Task: estimate the DFT (r2SCAN) result for SrIn₂Sn₂ in No. 164 (remark: metallic, and in good metals electrons carry most of the heat).
Answer: B/G ratio 5.21, longitudinal wave velocity 2.87 km s⁻¹, S-wave velocity VS 1.12 km s⁻¹, mean sound velocity vm 1.27 km s⁻¹, Debye temperature 120 K and minimum lattice thermal conductivity 0.28 W/(m·K)

Task: estimate the r2SCAN+rVV10 result for Sr₃Ce₂UP₆ in No. 12.
Answer: modulus of the Ce atomic spin moment with SO coupling 0.58 Bohr magnetons and modulus of the U atomic spin moment with SO coupling 1.31 Bohr magnetons

Q: What does r2SCAN+rVV10 give for BaHI₂ in No. 12?
A: The splitting of the top two valence bands is 0.14 eV.

Q: What does hybrid DFT (HSE06) give for MgPd₅Te in No. 123?
A: The computed electronic band gap is 0.00 eV.